In experiments on undoped InP (zincblende, F-43m), the band gap is 1.34 eV (300 K, direct).
Task: estimate the LDA result for Ti_In in InP (indium monophosphide) (sublattice concentration 1/16).
Answer: calculated widest gap in the density of states around E_F 0.919 eV and calculated energy gap between occupied and unoccupied states 0.000 eV

Task: estimate the OFR2 result for monoclinic GaAl2As3 in Pm.
Answer: calculated widest gap in the density of states around E_F 1.516 eV and calculated energy gap between occupied and unoccupied states 1.516 eV